DFT (PBE) run on In2SeS, sheet, +2.4% uniaxial strain along a shortest lattice vector finished: energy relative to the unstrained cell = 2.522 meV/atom, uniaxial stress, positive in tension = 1.128 N/m